When O_i point defect near the interface of a-HfO2 on a-Al2O3 (amorphous Al2O3 layer, 0.9 Å away from interface 2, bonded to 2 oxygen when the charge is +2, and to 2 aluminum and 2 hafnium when it is -2) is calculated with HSE06 hybrid DFT (remark: one site in one model; a metastable level; includes a wider rearrangement of the stack; the defect moves or rebonds away from this site; not converged with the cell's size; this method missed its lab check; includes rebonding), the vertical transition level relative to the a-HfO2 valence band maximum, q = -1 → -2 is 3.23 eV, the structural relaxation energy after vertical charging, q = -1 to q = -2 is 1.84 eV and the ΔQ = (Σ m_i ΔR_i²)^½ between charge states -1 and -2 is 4.5 amu^½ Å.